Formula  Space group  System  Functional  Remark  Isotropic ¹³⁹La hyperfine coupling a [MHz]  Axial ¹³⁹La hyperfine coupling b (A∥ = a + 2b) [MHz]
HfZrO4  Pc  La on Zr's site next to N on O's site, polar orthorhombic phase, Hf and Zr in alternate (001) planes, charge +1, spin 1/2, on the O site with 2 Hf and 2 Zr at a mean 2.19 Å, about C1 symmetry, nucleus: La with 7 O at 2.26 to 2.73 Å and 1 N at 2.67 Å, part of the defect, 2.67 Å from the atom with the most spin  DD-PBE0 on HSE06 geometries  the isotropic part lacks core polarization  -8.61  -2.42
hexagonal lanthanum sesquioxide  P-3m1  Ge(La)–Y(La) complex, charge 0, spin 1/2, about Cs symmetry, nucleus: La with 7 O at 2.38 to 2.72 Å, 3.91 Å from the atom with the most spin, mean of 2 alike  DD-PBE0 on HSE06 geometries  this charge is never the stable one; the isotropic part lacks core polarization  8.24  1.15